Task: estimate the DFT-r2SCAN result for In$_{2}$Cu$_{4}$MnTi (P4/mmm).
Answer: E$_{form}$ -0.1 eV/atom

Q: What does r²SCAN+U shifted to the HSE06 gap give for NiTl$_{3}$K$_{3}$F$_{8}$ (R-3m)?
A: The refractive index at 589 nm (E ⊥ c) is 1.73 and the index of refraction for c-polarized light (589 nm) is 1.68.

Q: What does DFT-r2SCAN give for GaZnCu$_{2}$La (I-4m2)?
A: The 5d-projected electron count per La site in the occupied bands is 2.4, the lanthanum 5d band centre (filled states only, Fermi level at zero) is -2.25 eV, the 4f-projected electron count per La site in the occupied bands is 0.2, the lanthanum 4f band centre (filled states only, Fermi level at zero) is -1.62 eV, the 3d-projected electron count per Cu site in the occupied bands is 9.7 and the copper 3d band centre (filled states only, Fermi level at zero) is -3.21 eV.

Q: What does DFT-r2SCAN give for Cd$_{5}$OS$_{4}$ (I-4m2)?
A: The B/G is 4.11, the compressional wave velocity is 4.19 km s⁻¹, the S-wave velocity V$_{S}$ is 1.79 km s⁻¹, the average sound velocity is 2.03 km s⁻¹, the T$_{D}$ is 212 K and the minimum lattice thermal conductivity κ$_{min}$ is 0.53 W/m-K.

Task: estimate the DFT-r2SCAN result for V$_{4}$Ge$_{2}$CN (P-3m1).
Answer: nearest-neighbour V–N distance 2.02 Å, nearest-neighbour V–C distance 2.03 Å and nearest-neighbour V–Ge distance 2.63 Å

Task: estimate the r²SCAN shifted to the HSE06 gap result for Li7IrO6 (R3).
Answer: calculated excess of the optical onset over the energy gap 0.05 eV, direct absorption edge (α = 10 μm⁻¹) 1.67 eV, optical absorption coefficient for vertical transitions at a wavelength of 589 nm 12 per μm and theoretical maximum power conversion efficiency of a 0.5 μm thick solar cell from direct absorption 25.4 %

Task: estimate the DFT-r2SCAN result for Na2ZnPH (P21/m).
Answer: m$_{e}$* 0.53 mₑ

Q: What does DFT-r2SCAN give for iridium-193 Mössbauer spectra of IrNiSrAs$_{2}$ (I-4m2)?
A: The Ir IS vs. Ir metal is -0.38 mm/s.

Task: estimate the DFT-r2SCAN result for OsLiRbO$_{4}$ (I-4).
Answer: m$_{e}$* 8.70 mₑ

Q: What does r²SCAN+rVV10 give for Na3NpSn2Se6 (C2/m)?
A: The Fermi-level DOS projected onto Np 6d orbitals (per eV per Np atom) is 0.15, the Fermi-level DOS projected onto Np 5f orbitals (per eV per Np atom) is 0.50, the Fermi-level DOS projected onto Sn 5s orbitals (per eV per Sn atom) is 0.49, the Fermi-level DOS projected onto Sn 5p orbitals (per eV per Sn atom) is 0.026 and the Fermi-level DOS projected onto Se 4p orbitals (per eV per Se atom) is 0.33.

Q: What does DFT-r2SCAN give for AgSn (P21/m)?
A: The CIE L* is 88, the a* (CIELAB colour) is 0.00, the b* is 1 and the CIE 1976 a,b chroma is 1.

Task: estimate the r²SCAN+rVV10 result for Bi$_{2}$PtRhBa (P2$_{1}$/m).
Answer: imaginary part of the interband dielectric function at 3 eV 9.0 and imaginary part of the interband dielectric function at 5 eV 9.2